Simulation summary

At the PBEsol level, SiSn (P-3m1) shows a mean Fermi velocity of 4.561 10⁵ m/s. At the PBEsol level, ReW3Ta2 (Cmm2) shows an energy of formation of -0.04 eV per atom. At the PBEsol level, AlGaSc2O6 (R3) (remark: without LO-TO splitting) shows a top optical phonon of 674 cm⁻¹. At the PBEsol level, Sn8AuNi (C222) (under biaxial strain of +3% in the (001) plane, other dimensions fixed) shows a mean distance to the nearest neighbour of 2.747 Å, a shortest distance from Au to its first shell of neighbours of 2.897 Å and a longest distance from Au to its first shell of neighbours of 2.936 Å.